GaAs–AlAs mixed crystal with 25% AlAs and Be impurities at a density of 10^18.55 cm⁻³ (growth conditions: 400 °C, anion share 0.5) by r²SCAN -> log₁₀ of the free-hole density nh in cm⁻³ 18.54, supersaturation in energy terms -0.275 eV